{"formula": "α-cristobalite SiO2(101) surface with 4.9 single silanol groups per nm²", "case": "band of the Si-O stretch of O bonded to Hf and Si (mixed with the bend of OH bonded to Hf and Si; Hf-O stretch of O bonded to Hf and Si; one mode per cell) at the reacting site before the step O-HfCl(OH)2* + H2O → O-Hf(OH)3* + HCl (earlier: HfCl4 binds at O-H and loses Cl as HCl, then H2O replaces the grafted group's Cl with OH, releasing HCl (twice)), A_cell = 1.6 nm²", "xc": "r2SCAN+rVV10", "⟨d⟩ of the stretching bonds [Å]": 1.615, "Cartesian spring constant between the bonded atoms along the internuclear axis [eV/Å²]": 25.1, "portion of the band attributable to the stated motion [%]": 37}